First-principles data

Task: estimate the r2SCAN shifted to the HSE06 gap result for Ac2GaAlO6 (Fm-3m).
Answer: direct absorption onset at α = 10 μm⁻¹ 6.99 eV, optical absorption coefficient for vertical transitions at a wavelength of 589 nm 0.00 per μm and ideal solar cell efficiency for a 0.5 μm thick absorber with direct absorption only 0.0 %

Task: estimate the r2SCAN+rVV10 shifted to the HSE06 gap result for cubic perovskite CsEuCl<sub>3</sub>.
Answer: direct absorption onset at α = 10 μm⁻¹ 3.41 eV, optical absorption coefficient for vertical transitions at a wavelength of 589 nm 0.00 per μm and ideal solar cell efficiency for a 0.5 μm thick absorber with direct absorption only 3.3 %